r2SCAN+rVV10 gives monoclinic LiZn₃InS₅ in C2, #5 a net moment of 0.0 μB/atom.
r2SCAN gives RaPd5 in P6/mmm a shear modulus of 37 GPa and a Young's modulus of 100 GPa.
r2SCAN gives tetragonal MgCoGa in P4/nmm, #129 a shear modulus of 50 GPa and a Young's modulus of 123 GPa.
r2SCAN predicts that cubic SrCoAs in P2₁3, #198 has a largest atomic moment of 1.75 μB, a magnetisation of 0.00 T and a lead of parallel spins over the best other order of -10 meV per magnetic atom.
r2SCAN gives a (010) slab of orthorhombic Sc₃IrO in Cmcm, #63 a surface energy of 1.3 J/m2.
r2SCAN predicts that rhombohedral Ca₃PoO₆ in R3̄, #148 has an electron self-trapping energy of 0.57 eV, a depth of the self-trapped electron's level of 1.58 eV and a self-trapping energy of an electron on a metal or metalloid of 0.57 eV.
r2SCAN predicts that MnP-type nickel monosilicide has a mean energy of a set of vacancies of 1.41 eV.
HSE06 predicts that monoclinic MgZnBe₂Se₃S in Pm, #6 has a complexity factor of the holes in HSE06 of 1.3, a hole mass in HSE06, in the lightest direction of 0.25 mₑ, a hole mass in HSE06, in the heaviest direction of 1.44 mₑ, a least vertical distance from the holes' band to the next, near its edge, in HSE06 of 0.20 eV, an assured complexity factor of the holes in HSE06 of 1.3 and an assured density-of-states mass of the holes in HSE06 of 0.66 mₑ.